An isolated sheet of germanium carbide was studied in DFT (PBE), where its ionization potential equals 4.46 eV.

Within DFT (PBEsol), the (11-20) surface of PbGeCSi (space group R3m) (3.8 Å film) is found to have an ionization potential of 4.84 eV.

The (001) surface of β-Ag2Te (space group P21/c) (3.9 Å film) was studied in RPBE, where its ionization potential equals 3.79 eV.

Within DFT-LDA, a sheet of SnSSe (space group P63mc) (4 layers) (remark: doubtful) is found to have an ionization potential of 6.77 eV.

Within HSE06 hybrid DFT, a sheet of Sb2Se2Te (space group R3m) (2 layers) (remark: doubtful) is found to have an ionization potential of 5.79 eV.

Within r2SCAN meta-GGA, a (10-10) film of AlN (about 8 Å thick, with In for the outermost Al) is found to have an ionization potential of 4.85 eV.

Within DFT (PBEsol), the (001) facet of orthorhombic indium(I) iodide (space group No. 63) (7.0 Å film) is found to have an ionization potential of 5.25 eV.

The (100) surface of PbSbO2Br (space group I4mm) (3.9 Å film) was studied in HSE06 hybrid DFT, where its ionization potential equals 6.37 eV.

Within DFT (PBEsol), the (010) surface of HfSiO4 (space group Cmmm) (9.8 Å film) is found to have an ionization potential of 6.81 eV.

Within PBE+D3(BJ), the (010) facet of monoclinic Sb₄SeTe₅ (space group No. 8) (4.2 Å film) is found to have an ionization potential of 4.53 eV.

Within RPBE, the (11-20) surface of Cd2HgS2Se (space group P3m1) (4.3 Å film) is found to have an ionization potential of 5.57 eV.

Within HSE06@PBE, an isolated sheet of trigonal MoSeTe (space group No. 164) (3 layers) (remark: doubtful) is found to have an ionization potential of 4.99 eV.

Within DFT (PBEsol), the (001) facet of baddeleyite-type hafnium oxide (5.2 Å film) is found to have an ionization potential of 7.18 eV.

Within WC, the (112̄0) facet of trigonal CaBe₂CS (space group No. 156) (5.1 Å film) is found to have an ionization potential of 3.08 eV.

Within PBE+D3(BJ), a sheet of ZrSSe (space group R3m) (1 layer) (remark: doubtful) is found to have an ionization potential of 6.47 eV.

Within r²SCAN+rVV10, a sheet of 3R-MoSe2 (space group R3m) (1 layer) is found to have an ionization potential of 5.53 eV.

Within PBE+D3, the (112̄0) facet of rhombohedral Al₂NP (space group No. 160) (6.9 Å film) is found to have an ionization potential of 5.30 eV.

Within HSE06 hybrid DFT, Se-site I (I_Se) (site 1 of 3) in a sheet of antimony selenide (5.56% I) (remark: doubtful) is found to have an ionization potential of 4.97 eV.

Within DFT (PBE), the (010) facet of orthorhombic Mg₂ZnO₃ (space group No. 71) (6.4 Å film) is found to have an ionization potential of 5.04 eV.

Within SCAN, the (110) surface of Sc2GaAlN4 (space group P4/mmm) (6.5 Å film) is found to have an ionization potential of 3.95 eV.

The (001) facet of alpha-tin (4.9 Å film, hydrogen-capped) was studied in DFT (PBEsol), where its ionization potential equals 5.41 eV.

Within HSE06@PBE, the (100) surface of Zn3SeTe2 (space group Imm2) (6.3 Å film) is found to have an ionization potential of 5.89 eV.

The (112̄0) facet of rhombohedral B₂NP (space group No. 160) (7.3 Å film) was studied in DFT (PBE), where its ionization potential equals 5.05 eV.

Within PBE+U, the (010) surface of HfTiO4 (space group P21212) (5.1 Å film) is found to have an ionization potential of 6.57 eV.

Within DFT-LDA, the (112̄0) facet of trigonal In₂AsP (space group No. 156) (4.2 Å film) is found to have an ionization potential of 5.57 eV.

The (11-20) surface of MgZnO2 (space group R-3m) (7.4 Å film) was studied in DFT (PBE), where its ionization potential equals 4.34 eV.

The (110) surface of AlTaO4 (space group I41md) (9.2 Å film) was studied in DFT (PBE), where its ionization potential equals 7.94 eV.

The (100) facet of orthorhombic GaAl₂P₃ (space group No. 44) (5.8 Å film) was studied in DFT (PBEsol), where its ionization potential equals 5.58 eV.

The (112̄0) facet of hexagonal RbTiPBr₂ (space group No. 187) (6.3 Å film) was studied in DFT (PBEsol), where its ionization potential equals 4.62 eV.

Within DFT (PBEsol), a (11-20) film of ScInN2 (about 7 Å thick, with Al for the outermost Sc) is found to have an ionization potential of 5.62 eV.

Within r2SCAN meta-GGA, an isolated sheet of monoclinic Pd₂TeSe₃ (space group No. 4) (1 layer) (remark: doubtful) is found to have an ionization potential of 5.39 eV.

Within DFT (PBEsol), the (100) facet of orthorhombic In₂GaNAs₂ (space group No. 44) (5.8 Å film) is found to have an ionization potential of 4.92 eV.